First-principles data

Mg3SbAsP4 in P-43m was studied in PBE, where its ΔHf equals -0.17 eV/atom.